Simulation summary

La on H on 3-plane Si on GaP(110) was studied in PBE, where its ΦBn equals 1.56 eV, its decimal logarithm of the density of states at the middle of the band gap equals 13.30 per eV and cm² and its work of separation equals 2.62 J m⁻².

Within r²SCAN, LiF is found to have a ΔHf of -3.2 eV atom⁻¹. When it is measured, the formation enthalpy is -616 kJ/mol (298 K).

The (20-1) surface of monoclinic WAs2 [C2/m, monoclinic] was studied in RPBE, where its E_ads(S) from RPBE equals -0.30 eV.

Within r2SCAN+rVV10, monoclinic Pb2TlBrCl6 [P21/c, monoclinic] is found to have an average volume per atom of 27 Å^3/atom.